Computed values

compound; space group; system; theory; remark; result
magnesium aluminium oxide (MgAl2O4); Fd-3m; cleavage fracture on (311) planes, spinel structure, a cut that shares one atomic plane's atoms between the two sides, with O outermost on both sides; PBEsol on rescaled r2SCAN geometries; "not checked against measurements; may depend on the slab's thickness; this cut was chosen for its relaxed work, and a flat one may break fewer bonds"; unrelaxed cleavage energy (total for both faces) 5.40 J m-2
bulk GaF3 crystal; R-3c; etch reaction GaF3(s) + 3 HCl(g) → GaCl3(g) + 3 HF(g); r2SCAN+rVV10; -; overall reaction energy per atom removed 1.78 eV
amorphous oxide of In and Zn in the atomic ratio 5:1; -; "O atom (bonded to 3 In and 1 Zn; 3.67 Å from the defect) at interstitial H (charge +1; as a hydroxyl; nearest metals In at 2.4 Å, Zn at 2.5 Å, In at 2.6 Å, Zn at 2.9 Å and In at 3.2 Å)"; r²SCAN; "not checked against measurements; a learned potential made the glass; without the cell's charged background, about 0.2 eV higher per unit of positive charge; with the core hole its sign may differ"; "initial-state O 1s core-level shift (CLS) from the mean O binding energy in the defect-free film 0.23 eV; ΔE_B(O 1s, initial state) with respect to the same site in the defect-free cell 0.29 eV"
SiMeCl3 adsorbed on bare C54-TiSi2(001); -; undissociated, 0.64 molecules/nm²; rev-vdW-DF2; "not checked against measurements; the thin slab distorts; the surface is metastable, as it has a lower form; at best metastable, as a reacted form is lower in r2SCAN+rVV10"; adsorption energy, negative when adsorption is favourable -0.79 eV
IGZO (ZnInGaO4); R3m; lithium substituting for indium; HSE; this charge state isn't settled; "nearest-neighbour Li–O distance, charge state -2 2.21 Å; displacement of Li from the lattice site in charge state -2 0.06 Å"
amorphous HfO2 with 6.7 OH per nm²; -; "reaction O-H* + HfCp2Me2 → O-Hf(C5H5)Me2* + CpH (HfCp2Me2 = bis(cyclopentadienyl)dimethylhafnium) at a full inhibitor layer of trimethoxy(propyl)silane (bound by Si(nPr)(OMe)3 + H* → SiC5H13O2* + CH4O; 2.5 per nm²), less one molecule per cell,, 1.19 nm² cell, gas at 10 Pa"; transition-state theory on HSE06-D3(BJ)//r2SCAN+rVV10; "not checked against measurements; from a constrained structure, not a true saddle; one patch of a glass that a learned potential made; with estimated vibrations"; "log10 of the site-normalised net rate (s⁻¹) at 150 °C, parallel reactions not considered -25.8; log10 of the site-normalised net rate (s⁻¹) at 250 °C, parallel reactions not considered -21.4; log10 of the site-normalised net rate (s⁻¹) at 350 °C, parallel reactions not considered -18.4"
the gas-phase reaction BF2(OH) → BF2 + OH; -; -; a collision-limit estimate on r2SCAN-D4//PBE0-D3(BJ); not checked against measurements; "upper bound on log10(k∞/s⁻¹) at 200 °C -48.5; upper bound on log10(k∞/s⁻¹) at 300 °C -36.8; upper bound on log10(k∞/s⁻¹) at 400 °C -28.7"
freestanding (010)-oriented brookite (Pbca) TiO2 film 2 cation layers thick; -; Miller indices referred to a 9.2 × 5.4 × 5.1 Å cell, clean surface; HSE06 on r2SCAN+rVV10 geometries; "not checked against measurements; the film left that phase as it relaxed, and what it became depends on the search; these methods wrongly put other TiO2 phases below rutile"; E − E_bulk(rutile, P42/mnm) 535.6 meV per cation